Calculated properties

Formula; Symmetry; Case; Theory; Result
TiCrAs; P-62m; neutral Cr-on-As antisite (next to 3 Cr and 6 Ti), 27-atom cell, from the pure elements; PBEsol; formation energy 3.3 eV
BiFrNa2(100) surface; Pmmn; 8.2 Å thin film; r²SCAN+D3(BJ)-ATM+SOC; surface energy γ 0.4 J/m2